{"formula": "TaNb2Te6", "sg": "Cm", "xc": "r2SCAN+rVV10", "Ta 5d projected DOS at the Fermi level (states/eV per Ta atom)": 0.49, "Nb 4d projected DOS at the Fermi level (states/eV per Nb atom)": 0.73, "Te 5s projected DOS at the Fermi level (states/eV per Te atom)": 0.010, "Te 5p projected DOS at the Fermi level (states/eV per Te atom)": 0.20}
{"formula": "tetragonal MnNi12Si3", "sg": "P4/mmm, no. 123", "xc": "DFT-r2SCAN", "remark": "metallic, and in good metals electrons carry most of the heat", "ratio of bulk modulus to shear modulus": 2.00, "longitudinal sound velocity [km s⁻¹]": 6.71, "transverse acoustic velocity [km s⁻¹]": 3.67, "vm [km s⁻¹]": 4.10, "T_Debye [K]": 555, "minimum lattice thermal conductivity [W/m-K]": 1.6}